DFT results

| crystal | symmetry | system | theory | remark | result |
|---|---|---|---|---|---|
| Ca2 Rh2 Sb1 | C2/c, monoclinic | - | r2SCAN | - | calculated VBM–CBM gap 0.00 eV |
| W2B (tungsten hemiboride) | I4/mcm, tetragonal | substitutional aluminum impurity at the boron site (Al_B), sublattice concentration 1/8 | r2SCAN+SOC | - | density of electronic states g(E) within roughly 0.4 eV on either side of the Fermi level 0.498 states/eV per atom |
| Hf3 Ir1 Mn2 | P4/mmm, tetragonal | substitutional molybdenum impurity at the hafnium site (Mo_Hf) (next to 6 Hf and 8 Mn), 8.33% Mo substitution | r2SCAN+rVV10 | - | density of electronic states g(E) within roughly 0.4 eV on either side of the Fermi level 0.611 states/eV per atom; net spin magnetic moment per cell 0.000 μB; highest spin moment of any atom 0.000 μB |
| Bi2 Li4 Sr1(11-20) surface | R-3m, rhombohedral | 11.9 Å thin film | HSE12+SOC | - | calculated VBM–CBM gap 0.79 eV |
| MnNi5 | Cmmm | (010) surface, 20.9 Å film | LDA | doubtful: it includes the strain energy of another functional's geometry | surface formation energy 3.04 J/m^2 |
| Se1 Ta1 Te3 Zr1 | P3m1, trigonal | neutral antisite tantalum on the zirconium sublattice (Ta_Zr), 24-atom supercell | TM | - | density of electronic states g(E) within roughly 0.4 eV on either side of the Fermi level 0.499 states/eV per atom |
| Al4CO4 (aluminium tetraoxycarbide) | Cmc21, orthorhombic | substitutional hydrogen impurity at the oxygen site (H_O) (site 2 of 3), sublattice concentration 1/16 | r2SCAN+D3(BJ)-ATM | - | net spin magnetic moment per cell 1 μB; highest spin moment of any atom 0.081 μB |
| Ag3 Au1 Sn2 Te8 Ti2 | C2, monoclinic | - | HSE06 | - | calculated VBM–CBM gap 0.64 eV |
| orthorhombic CsO4I | - | - | SCAN+rVV10 | - | calculated VBM–CBM gap 3.31 eV |
| TiS2 (titanium disulphide) | I41/amd, tetragonal | substitutional strontium impurity at the titanium site (Sr_Ti), sublattice concentration 1/8 | r2SCAN | doubtful: the moment doesn't fit the electron count, so bands are partly filled on this k-mesh | net spin magnetic moment per cell 0.556 μB; highest spin moment of any atom 0.070 μB |
| Ba3 Fe2 Hf1 O9 | P-3m1, trigonal | neutral oxygen vacancy defect (Vac_O) (next to 1 Fe and 1 Hf), 30-atom supercell | r2SCAN | - | mean outward displacement of first-shell atoms from the defect site 0.217 angstrom; largest host-atom relaxation distance 0.220 angstrom |
| Fe6 Ni5 Pd1 | Cmmm, orthorhombic | - | PBEsol | - | V/N 11.2 A^3/atom |
| Hf1 Pt2 S6 | R-3, rhombohedral | - | vdW-DF3-opt1 | - | V/N 19.9 A^3/atom |
| BaLaSiGe | Cmc21 | - | PBEsol | - | density of electronic states g(E) within roughly 0.4 eV on either side of the Fermi level 0.671 states/eV per atom; E_mix (ref. BaLaSi2 and BaLaGe2, both Cmcm) 7.412 meV atom⁻¹ |
| LaCoC2 | Amm2 | (110) surface, 11.8 Å film | PBEsol | - | VBM depth below vacuum 3.09 eV |
| Cu1 Ga1 Zr1(010) surface | Pnma, orthorhombic | 6.2 Å thin film | HSE06 | doubtful: it includes the strain energy of another functional's geometry | surface formation energy 1.92 J/m^2 |
| Co3 Pt1 | I4/mmm, tetragonal | - | PBEsol | - | net spin moment 1.38 μ_B/atom |
| In2Si2O7 | Fd-3m | Au substituting for Si, 1 in 8 | MVS | - | calculated largest eigenvalue gap in the neighborhood of the Fermi level 1.083 eV; calculated E_LUMO − E_HOMO 1.083 eV |
| Ca1 Rh1 Si1 | P4/nmm, tetragonal | substitutional arsenic impurity at the silicon site (As_Si), sublattice concentration 1/8 | r2SCAN+rVV10 | - | density of electronic states g(E) within roughly 0.4 eV on either side of the Fermi level 0.479 states/eV per atom |
| Al4 In2 P3 Sb3 | P3m1, trigonal | substitutional zinc impurity at the indium site (Zn_In) (next to 3 P and 1 Sb), sublattice concentration 1/8 | vdW-DF | - | calculated E_LUMO − E_HOMO 0.000 eV |
| CoAl (cobalt monoaluminide) | P213, cubic | (001)-oriented surface, 6.8 Å thin film | LDA | - | density of electronic states g(E) within roughly 0.2 eV on either side of the Fermi level 1.070 states/eV per atom; degree of spin polarisation around E_F -50.01 %; highest spin moment of any atom 0.782 μB |
| PaCl4 (protactinium(IV) chloride) | I41/amd, tetragonal | (001)-oriented surface, 5.6 Å thin film | r2SCAN | - | net spin moment 0.20 μ_B/atom |
| Y8CN3 | R-3m | neutral C vacancy, 48-atom cell, from the pure elements | PET-OMat-S (machine-learned potential) | - | E_f 1.71 eV |
| ordered Ba0.5Ca0.5Mg0.5Zn0.5 | F-43m, cubic | neutral zinc vacancy defect (Vac_Zn), 32-atom supercell | PBEsol+D3(BJ) | - | density of electronic states g(E) within roughly 0.4 eV on either side of the Fermi level 0.879 states/eV per atom |
| Ba1 Cd4 Pt2 | P42/mnm, tetragonal | substitutional indium impurity at the cadmium site (In_Cd), sublattice concentration 1/16 | HSE06 | - | density of electronic states g(E) within roughly 0.4 eV on either side of the Fermi level 0.290 states/eV per atom |
| N3 Ti2 Zr1 | P-62c, hexagonal | - | MACE-MPA-0 (machine-learned potential) | - | v_t (polycrystal) 4.300 km s⁻¹; Debye temperature from elastic wave velocities 633.3 K |
| Al1 Ba1 Ga1 | P3m1, trigonal | neutral aluminum vacancy defect (Vac_Al), 54-atom supercell | N12 | - | density of electronic states g(E) within roughly 0.4 eV on either side of the Fermi level 0.719 states/eV per atom |
| Cs2 I6 Th1 | - | (111) slab, ~14 Å thick, indexed on the ordered crystal's axes, outermost I replaced by Cl | PBEsol | - | average nearest-neighbour interatomic distance 3.080 angstrom; geometric thickness (center to center of the outermost atoms) 9.828 angstrom; nearest-neighbour separation between a substitutional atom and the host film 2.634 angstrom |
| HfSi2 (hafnium disilicide) | C2/c, monoclinic | substitutional nickel impurity at the hafnium site (Ni_Hf), sublattice concentration 1/10 | HSE06 | - | density of electronic states g(E) within roughly 0.4 eV on either side of the Fermi level 0.192 states/eV per atom |
| Mg1 Nb1 Zn2 | P4/mmm, tetragonal | - | PBEsol | - | ΔH_f -0.07 eV atom⁻¹ |
| CrPtNi3 | C2/m | - | MACE-MPA-0 (machine-learned potential) | - | Hill-averaged shear modulus G_H 92.80 GPa; Hill-averaged Young's modulus 241.9 GPa; ν (Hill average) 0.303; aggregate compressional wave velocity V_P 5.313 km s⁻¹; v_t (polycrystal) 2.823 km s⁻¹; Debye temperature from elastic wave velocities 409.4 K |
| Pd2 Si2 Y1(100) surface | I4/mmm, tetragonal | 8.2 Å thin film | HSE06 | doubtful: it includes the strain energy of another functional's geometry | surface formation energy 1.68 J/m^2 |